Simulation summary

DFT (LDA) run on K3CaHP2O8 (C2/m), neutral V_O defect (3-fold site), 30-atom supercell, elemental reference states (remark: doubtful: it includes the strain energy of another functional's geometry) finished: formation energy = 5.41 eV
MS-PBEl run on ScCu4Al (F-43m), neutral Cu_Sc defect, 24-atom supercell, elemental reference states (remark: doubtful: it includes the strain energy of another functional's geometry) finished: formation energy = 1.86 eV